Al4AsSb3 in I-42m (+2.4% biaxial strain in the (001) plane, other dimensions held) was studied in PBE+D3(BJ), where its reciprocal of the direction-averaged inverse hole effective mass equals 0.158 m_e.